Relaxed structures from a DFT study of C on N's site next to a vacancy of N in BN (F-43m)

They can include metastable forms, forms that only their symmetry keeps from distorting, and reference structures, such as a clean host or a free molecule. Many lattices were held, and may come from another functional. Learned potentials proposed many of the starting structures, and made any amorphous part.

A supercell with the defect (48 B, 1 C and 46 N atoms, charge +2), relaxed in r2SCAN:
95
Lattice="7.2196 -3.6098 3.6098 7.2196 -1.8049 -5.4147 0 9.0245 -1.8049" pbc="T T T"
N 8.117 4.52 -6.306
N 6.319 6.318 -6.314
B 7.221 -1.798 -5.414
B 7.219 1.809 -5.414
B 9.026 3.613 -5.415
B 7.207 5.425 -5.426
B 5.425 7.209 -5.425
N 8.126 -0.892 -4.514
N 6.318 0.905 -4.511
N 9.924 0.911 -4.518
N 8.117 2.717 -4.507
N 11.738 2.7 -4.504
N 6.311 4.529 -4.49
N 9.922 4.518 -4.503
N 4.53 6.31 -4.486
B 5.206 5.204 -3.798
B 10.829 -3.592 -3.606
B 9.048 -1.773 -3.641
B 7.239 0.035 -3.644
B 10.823 0.013 -3.622
B 5.414 1.797 -3.61
B 9.023 1.814 -3.622
B 12.629 1.809 -3.616
B 7.209 3.594 -3.598
B 10.84 3.612 -3.616
B 9.039 5.419 -3.598
B 3.603 7.208 -3.579
N 8.103 -2.702 -2.686
N 11.732 -2.694 -2.694
N 6.32 -0.915 -2.691
N 9.928 -0.897 -2.712
N 13.536 -0.893 -2.7
N 4.519 0.899 -2.706
N 8.126 0.908 -2.714
N 11.728 0.899 -2.708
N 6.319 2.702 -2.709
N 9.931 2.707 -2.705
N 4.512 4.493 -2.729
N 8.109 4.524 -2.7
N 11.741 4.506 -2.697
N 2.693 6.313 -2.715
B 7.415 -1.601 -2.004
B 12.636 -3.612 -1.804
B 10.831 -1.813 -1.806
B 5.416 0.021 -1.792
B 9.046 0.027 -1.833
B 12.606 -0.029 -1.829
B 3.611 1.808 -1.809
B 7.22 1.805 -1.806
B 10.803 1.782 -1.833
B 1.795 3.61 -1.802
B 5.422 3.594 -1.815
B 9.056 3.575 -1.777
B 3.594 5.422 -1.808
B 1.804 7.217 -1.795
B 7.412 5.204 -1.595
N 9.928 -2.714 -0.899
N 4.52 -0.885 -0.901
N 8.103 -0.919 -0.906
N 11.726 -0.914 -0.907
N 2.704 0.912 -0.906
N 6.318 0.91 -0.903
N 9.921 0.891 -0.908
N 0.893 2.707 -0.909
N 4.515 2.715 -0.911
N 8.13 2.695 -0.9
N 2.693 4.505 -0.91
N 6.34 4.497 -0.907
N 9.94 4.502 -0.89
C 4.55 6.289 -0.94
B 10.841 -3.617 0.006
B 9.029 -1.825 -0.01
B 3.585 0.034 0.014
B 7.205 0.023 0.002
B 10.799 -0.043 -0.019
B 1.799 1.823 -0.008
B 5.411 1.817 -0.002
B 9.019 1.8 0.007
B 3.608 3.625 -0.007
B 7.239 3.575 0.03
B 5.423 5.424 0.012
B 5.227 -1.606 0.192
N 8.1 -2.715 0.887
N 2.696 -0.884 0.907
N 6.32 -0.884 0.898
N 9.914 -0.916 0.894
N 4.507 0.917 0.905
N 8.118 0.901 0.9
N 6.318 2.706 0.906
N 8.128 4.508 0.911
B 9.052 -3.633 1.84
B 7.197 -1.808 1.821
B 5.396 0.028 1.832
B 7.22 1.81 1.809
N 6.331 -2.708 2.723

A supercell with the defect (48 B, 1 C and 46 N atoms, charge +2), relaxed in HSE06:
95
Lattice="7.2196 -3.6098 3.6098 7.2196 -1.8049 -5.4147 0 9.0245 -1.8049" pbc="T T T"
N 8.117 4.519 -6.306
N 6.319 6.317 -6.315
B 7.221 -1.798 -5.413
B 7.218 1.809 -5.414
B 9.027 3.613 -5.415
B 7.207 5.425 -5.427
B 5.425 7.209 -5.426
N 8.126 -0.891 -4.514
N 6.318 0.905 -4.511
N 9.924 0.911 -4.518
N 8.117 2.717 -4.507
N 11.738 2.7 -4.504
N 6.311 4.527 -4.492
N 9.922 4.519 -4.503
N 4.528 6.31 -4.489
B 5.199 5.198 -3.805
B 10.828 -3.591 -3.604
B 9.048 -1.774 -3.64
B 7.238 0.035 -3.643
B 10.823 0.013 -3.622
B 5.413 1.797 -3.61
B 9.024 1.814 -3.621
B 12.629 1.808 -3.615
B 7.209 3.593 -3.598
B 10.839 3.612 -3.617
B 9.039 5.419 -3.598
B 3.603 7.209 -3.58
N 8.105 -2.702 -2.688
N 11.732 -2.694 -2.693
N 6.32 -0.912 -2.694
N 9.929 -0.897 -2.712
N 13.536 -0.894 -2.7
N 4.518 0.9 -2.706
N 8.126 0.909 -2.714
N 11.728 0.899 -2.708
N 6.319 2.701 -2.709
N 9.931 2.707 -2.706
N 4.51 4.491 -2.729
N 8.11 4.522 -2.699
N 11.74 4.506 -2.698
N 2.693 6.313 -2.715
B 7.422 -1.594 -2.011
B 12.636 -3.612 -1.804
B 10.83 -1.812 -1.806
B 5.416 0.022 -1.792
B 9.045 0.026 -1.832
B 12.607 -0.029 -1.829
B 3.611 1.808 -1.809
B 7.22 1.805 -1.806
B 10.804 1.784 -1.833
B 1.795 3.61 -1.802
B 5.421 3.594 -1.814
B 9.056 3.576 -1.778
B 3.592 5.42 -1.81
B 1.805 7.217 -1.795
B 7.418 5.197 -1.588
N 9.928 -2.714 -0.898
N 4.519 -0.884 -0.902
N 8.105 -0.916 -0.906
N 11.726 -0.914 -0.907
N 2.704 0.912 -0.905
N 6.318 0.91 -0.903
N 9.921 0.892 -0.908
N 0.892 2.707 -0.909
N 4.514 2.715 -0.91
N 8.13 2.694 -0.9
N 2.693 4.504 -0.91
N 6.339 4.495 -0.904
N 9.94 4.502 -0.891
C 4.549 6.288 -0.939
B 10.841 -3.617 0.006
B 9.029 -1.824 -0.009
B 3.585 0.034 0.014
B 7.205 0.023 0.002
B 10.799 -0.043 -0.019
B 1.8 1.822 -0.008
B 5.41 1.817 -0.002
B 9.019 1.8 0.007
B 3.608 3.624 -0.006
B 7.239 3.574 0.03
B 5.425 5.421 0.015
B 5.221 -1.599 0.198
N 8.102 -2.715 0.889
N 2.696 -0.884 0.907
N 6.319 -0.883 0.9
N 9.913 -0.917 0.894
N 4.507 0.916 0.905
N 8.118 0.901 0.9
N 6.318 2.705 0.907
N 8.128 4.508 0.911
B 9.051 -3.632 1.839
B 7.197 -1.808 1.821
B 5.397 0.028 1.832
B 7.22 1.809 1.81
N 6.33 -2.709 2.723

A supercell with the defect (48 B, 1 C and 46 N atoms, charge +2), relaxed in PBEsol:
95
Lattice="7.2196 -3.6098 3.6098 7.2196 -1.8049 -5.4147 0 9.0245 -1.8049" pbc="T T T"
N 8.118 4.519 -6.307
N 6.319 6.317 -6.314
B 7.221 -1.799 -5.413
B 7.219 1.809 -5.414
B 9.027 3.612 -5.416
B 7.208 5.424 -5.426
B 5.423 7.21 -5.426
N 8.125 -0.893 -4.513
N 6.317 0.904 -4.511
N 9.924 0.911 -4.517
N 8.118 2.716 -4.507
N 11.739 2.699 -4.503
N 6.314 4.529 -4.491
N 9.925 4.518 -4.506
N 4.528 6.314 -4.487
N 8.105 6.319 -4.492
B 5.207 5.207 -3.796
B 10.83 -3.589 -3.607
B 9.046 -1.775 -3.638
B 7.237 0.033 -3.641
B 10.823 0.012 -3.621
B 5.413 1.798 -3.61
B 9.024 1.813 -3.621
B 12.63 1.807 -3.614
B 7.21 3.593 -3.599
B 10.84 3.612 -3.617
B 9.04 5.419 -3.6
B 3.602 7.211 -3.581
N 11.733 -2.695 -2.695
N 6.317 -0.913 -2.693
N 9.929 -0.898 -2.71
N 13.538 -0.893 -2.699
N 4.517 0.9 -2.706
N 8.125 0.908 -2.713
N 11.729 0.9 -2.707
N 6.319 2.701 -2.709
N 9.931 2.708 -2.706
N 4.509 4.492 -2.725
N 8.11 4.523 -2.704
N 11.74 4.506 -2.699
N 2.692 6.313 -2.715
B 7.414 -1.601 -2.003
B 12.636 -3.612 -1.804
B 10.831 -1.813 -1.805
B 5.415 0.022 -1.793
B 9.044 0.025 -1.831
B 12.607 -0.027 -1.826
B 3.611 1.808 -1.808
B 7.219 1.805 -1.806
B 10.805 1.784 -1.83
B 1.794 3.609 -1.802
B 5.42 3.593 -1.813
B 9.054 3.578 -1.779
B 3.59 5.417 -1.811
B 1.805 7.216 -1.796
B 7.409 5.206 -1.597
N 9.929 -2.714 -0.899
N 4.518 -0.884 -0.903
N 8.105 -0.916 -0.903
N 11.726 -0.914 -0.906
N 2.703 0.913 -0.905
N 6.318 0.91 -0.903
N 9.922 0.893 -0.906
N 0.893 2.706 -0.908
N 4.514 2.714 -0.909
N 8.129 2.695 -0.901
N 2.693 4.503 -0.91
N 6.337 4.495 -0.905
N 9.938 4.504 -0.892
C 4.552 6.283 -0.942
B 10.84 -3.616 0.005
B 9.029 -1.823 -0.009
B 3.586 0.033 0.013
B 7.206 0.023 0.002
B 10.8 -0.042 -0.018
B 1.799 1.822 -0.007
B 5.41 1.816 -0.001
B 9.019 1.8 0.006
B 3.608 3.623 -0.006
B 7.24 3.575 0.029
B 5.427 5.418 0.016
B 5.229 -1.608 0.191
N 8.101 -2.712 0.888
N 2.697 -0.886 0.907
N 6.322 -0.883 0.899
N 9.913 -0.916 0.895
N 4.508 0.916 0.905
N 8.118 0.901 0.901
N 6.318 2.705 0.907
N 8.127 4.508 0.91
B 9.049 -3.632 1.837
B 7.197 -1.807 1.821
B 5.397 0.027 1.83
B 7.221 1.809 1.809
N 6.33 -2.71 2.723

A supercell with the defect (48 B, 1 C and 46 N atoms, charge +2), relaxed in RPBE:
95
Lattice="7.2196 -3.6098 3.6098 7.2196 -1.8049 -5.4147 0 9.0245 -1.8049" pbc="T T T"
N 8.117 4.519 -6.307
N 6.319 6.317 -6.314
B 7.221 -1.799 -5.413
B 7.219 1.809 -5.413
B 9.027 3.612 -5.415
B 7.208 5.424 -5.426
B 5.424 7.21 -5.426
N 8.125 -0.893 -4.513
N 6.317 0.904 -4.511
N 9.924 0.911 -4.517
N 8.117 2.717 -4.507
N 11.738 2.7 -4.504
N 6.314 4.53 -4.49
N 9.925 4.518 -4.505
N 4.529 6.314 -4.486
N 8.104 6.319 -4.491
B 5.207 5.207 -3.796
B 10.831 -3.592 -3.609
B 9.046 -1.775 -3.637
B 7.237 0.033 -3.641
B 10.823 0.012 -3.621
B 5.414 1.798 -3.61
B 9.024 1.813 -3.621
B 12.629 1.808 -3.615
B 7.21 3.594 -3.599
B 10.84 3.612 -3.617
B 9.04 5.419 -3.599
B 3.602 7.21 -3.58
N 11.733 -2.695 -2.695
N 6.317 -0.915 -2.691
N 9.929 -0.898 -2.71
N 13.537 -0.894 -2.7
N 4.518 0.9 -2.706
N 8.125 0.908 -2.713
N 11.729 0.9 -2.707
N 6.319 2.702 -2.709
N 9.931 2.708 -2.706
N 4.511 4.494 -2.724
N 8.109 4.525 -2.704
N 11.74 4.506 -2.698
N 2.693 6.314 -2.715
B 7.414 -1.602 -2.003
B 12.636 -3.612 -1.804
B 10.831 -1.813 -1.806
B 5.415 0.021 -1.793
B 9.044 0.025 -1.831
B 12.607 -0.027 -1.826
B 3.611 1.808 -1.808
B 7.219 1.805 -1.806
B 10.805 1.784 -1.83
B 1.795 3.61 -1.802
B 5.421 3.594 -1.814
B 9.053 3.579 -1.779
B 3.592 5.419 -1.81
B 1.805 7.216 -1.796
B 7.409 5.206 -1.597
N 9.929 -2.714 -0.899
N 4.52 -0.886 -0.904
N 8.103 -0.918 -0.902
N 11.727 -0.913 -0.906
N 2.704 0.912 -0.906
N 6.318 0.91 -0.903
N 9.921 0.893 -0.906
N 0.893 2.706 -0.908
N 4.514 2.715 -0.91
N 8.129 2.696 -0.901
N 2.693 4.504 -0.91
N 6.335 4.498 -0.907
N 9.939 4.504 -0.892
C 4.551 6.285 -0.941
B 10.84 -3.616 0.005
B 9.03 -1.823 -0.009
B 3.587 0.032 0.013
B 7.206 0.023 0.002
B 10.8 -0.041 -0.018
B 1.799 1.821 -0.007
B 5.41 1.817 -0.002
B 9.019 1.8 0.007
B 3.608 3.624 -0.006
B 7.239 3.577 0.028
B 5.424 5.421 0.014
B 5.229 -1.609 0.191
N 8.1 -2.711 0.887
N 2.697 -0.886 0.907
N 6.322 -0.885 0.898
N 9.914 -0.915 0.895
N 4.508 0.915 0.905
N 8.118 0.901 0.901
N 6.318 2.706 0.906
N 8.127 4.509 0.91
B 9.049 -3.632 1.837
B 7.197 -1.808 1.82
B 5.397 0.026 1.83
B 7.22 1.809 1.809
N 6.33 -2.709 2.723
